Q: What does r2SCAN+rVV10 give for KOH·3H$_{2}$O [Amm2, no. 38]?
A: The average volume per atom is 9.0 Å³/atom.

Task: estimate the r2SCAN+U result for Br1 Ca1 Fe1 O2 [C2/m, no. 12].
Answer: average volume per atom 17.3 Å³/atom